Simulation summary

WC run on AuCuSn2 (P-3m1), (10-10) surface, 14.7 Å film finished: E_vac − EF = 4.17 eV
Stillinger-Weber (force field) run on ZnHg2S2Se(11-20) (P3m1), t_film = 8.3 Å finished: E_surf = 0.69 J/m2
DFT (PBEsol) run on MgSe2O5 (Pbcn), neutral Mg vacancy, 32-atom supercell, referenced to the pure elements finished: formation energy E_f = 8.25 eV
r2SCAN meta-GGA run on hexagonal CdCsBr3(10-10), t_film = 13.2 Å finished: electron affinity χ = 2.36 eV
DFT (PBEsol) run on WMoS3Te (P3m1), Sb substituting for W, 1 in 4 (remark: doubtful: it includes the strain energy of another functional's geometry) finished: energy of substitution = 4.52 eV
DFT (PBE) run on low cristobalite (SiO2), (100) surface, t_film = 10.1 Å (remark: doubtful: it includes the strain energy of another functional's geometry) finished: E_surf = 1.92 J/m2; vs expt.: SiO2 (phase not stated): mean surface energy 0.287 J/m²
DFT (PBEsol) run on Heusler Ni2MnSn (Fm-3m), (110) surface, 4.2 Å film finished: E_surf = 1.51 J/m2
DFT (PBEsol) run on CuCo (P-6m2), neutral Cu vacancy, supercell of 36 atoms (remark: doubtful) finished: M_tot per cell = 27.05 μB